{"compound": "tetragonal GaNi2O4", "space_group": "I4_1/amd", "method": "DFT (LDA)", "N(E) within ~0.4 eV of E_F [states/eV per atom]": 0.548, "spin polarisation in the vicinity of the Fermi level [%]": 63.07, "maximum spin magnetic moment on a single atom [Bohr magnetons]": 1.141}
{"compound": "monoclinic In3Cu8Ag", "space_group": "Cm", "system": "neutral point defect V_Cu (site 2 of 4), 36-atom cell", "method": "MS0", "N(E) within ~0.4 eV of E_F [states/eV per atom]": 0.375}
{"compound": "tetragonal AgAuPd6", "space_group": "P4/mmm", "system": "neutral point defect V_Pd (next to 4 Ag and 8 Pd), 32-atom cell", "method": "r²SCAN+SOC", "N(E) within ~0.4 eV of E_F [states/eV per atom]": 1.126}
{"compound": "Mg2AuAg", "space_group": "P4/mmm", "system": "neutral Mg vacancy, 32-atom cell", "method": "DFT-HSE06", "N(E) within ~0.4 eV of E_F [states/eV per atom]": 0.246}
{"compound": "rhombohedral Zr2MgN", "space_group": "R3m", "system": "neutral point defect V_N, 28-atom cell", "method": "MGGAC", "N(E) within ~0.4 eV of E_F [states/eV per atom]": 0.559}
{"compound": "tetragonal GaIr2Ca2Si", "space_group": "P4mm", "system": "neutral point defect H_i, 24-atom cell", "method": "DFT (LDA)", "N(E) within ~0.4 eV of E_F [states/eV per atom]": 0.363}
{"compound": "triclinic Mo4Ti2W2Se15S", "space_group": "P1", "method": "rVV10", "N(E) within ~0.4 eV of E_F [states/eV per atom]": 0.405}
{"compound": "TiTe2", "space_group": "R-3m", "system": "neutral Ti vacancy, 36-atom cell", "method": "rVV10", "remark": "doubtful: it relaxed to a cell whose proportions differ from the given one's by over 8%", "N(E) within ~0.4 eV of E_F [states/eV per atom]": 0.552}
{"compound": "τ-Al3Co20B6", "system": "point defect O_B, 1 in 6", "method": "r²SCAN+rVV10", "N(E) within ~0.4 eV of E_F [states/eV per atom]": 0.762, "spin polarisation in the vicinity of the Fermi level [%]": -53.72, "net spin magnetic moment per cell [Bohr magnetons]": 26.29, "maximum spin magnetic moment on a single atom [Bohr magnetons]": 1.863}
{"compound": "monoclinic In5AlGa6Zn4", "space_group": "C2/m", "method": "DFT-PBEsol", "N(E) within ~0.4 eV of E_F [states/eV per atom]": 0.378}
{"compound": "monoclinic yttrium monosilicide", "space_group": "P2_1/m", "method": "DFT-PBEsol", "N(E) within ~0.4 eV of E_F [states/eV per atom]": 0.541, "Voigt–Reuss–Hill shear modulus [GPa]": 69.75, "VRH Young's modulus [GPa]": 168.5, "Hill-averaged Poisson ratio": 0.208, "polycrystalline longitudinal sound velocity [km/s]": 6.403, "aggregate shear-wave velocity V_S [km/s]": 3.889}
{"compound": "rhombohedral ZnFeLa2O6", "space_group": "R-3", "method": "DFT-HSE06", "remark": "doubtful: the cell's symmetry or starting geometry may have kept it from a lower structure", "N(E) within ~0.4 eV of E_F [states/eV per atom]": 0.118, "spin polarisation in the vicinity of the Fermi level [%]": 100}
{"compound": "cubic InCu4Pd", "space_group": "F-43m", "system": "point defect Zn_Cu, 1 in 16", "method": "DFT-PBEsol", "N(E) within ~0.4 eV of E_F [states/eV per atom]": 0.356}
{"compound": "Y2PtNiC", "space_group": "P4/mmm", "system": "Au substituting for Ni, 1 in 6", "method": "DFT-r2SCAN", "N(E) within ~0.4 eV of E_F [states/eV per atom]": 0.467}
{"compound": "orthorhombic MoNbW6Ta2", "space_group": "Amm2", "method": "DFT-HSE06", "N(E) within ~0.4 eV of E_F [states/eV per atom]": 0.393, "formation energy referenced to the Fmm2 phases of TaW3Mo and TaW3Nb [meV/atom]": -19.71}
{"compound": "tetragonal Ga2MgCa", "space_group": "P4/mmm", "system": "point defect Pb_Ga, 1 in 16", "method": "TASK", "N(E) within ~0.4 eV of E_F [states/eV per atom]": 0.278}
{"compound": "trigonal Ti10Si7", "space_group": "P-31m", "system": "point defect Al_Si (12-fold site), 1 in 14", "method": "DFT (LDA)", "N(E) within ~0.4 eV of E_F [states/eV per atom]": 0.780}
{"compound": "tetragonal InPd2Pt", "space_group": "P4/mmm", "system": "neutral point defect V_In, 32-atom cell", "method": "DFT-r2SCAN", "N(E) within ~0.4 eV of E_F [states/eV per atom]": 0.821}
{"compound": "triclinic SnGe11", "space_group": "P1", "system": "point defect Sb_Ge (site 9 of 11), 1 in 33", "method": "optPBE-vdW", "N(E) within ~0.4 eV of E_F [states/eV per atom]": 0.169}
{"compound": "Mg2TiIr5B2", "space_group": "P4/mbm", "system": "Ag substituting for Ir (4-fold site), 1 in 20", "method": "DFT-HSE06", "N(E) within ~0.4 eV of E_F [states/eV per atom]": 0.143}
{"compound": "YPd3S4", "space_group": "Pm-3n", "method": "DFT-r2SCAN", "N(E) within ~0.4 eV of E_F [states/eV per atom]": 0.272}
{"compound": "RuSb", "space_group": "Pnma", "system": "(010) surface, 9.5 Å film", "method": "DFT-r2SCAN", "N(E) within ~0.4 eV of E_F [states/eV per atom]": 0.933}
{"compound": "orthorhombic Zn3AuSr2", "space_group": "Fmmm", "system": "point defect Ga_Zn (site 2 of 2), 1 in 18", "method": "DFT-r2SCAN", "N(E) within ~0.4 eV of E_F [states/eV per atom]": 0.580}
{"compound": "hexagonal IrRu4", "space_group": "P-6m2", "system": "point defect Co_Ru (site 4 of 5), 12.5% Co", "method": "DFT-PBEsol", "N(E) within ~0.4 eV of E_F [states/eV per atom]": 0.896, "spin polarisation in the vicinity of the Fermi level [%]": -1.09, "net spin magnetic moment per cell [Bohr magnetons]": 1.125, "maximum spin magnetic moment on a single atom [Bohr magnetons]": 1.128}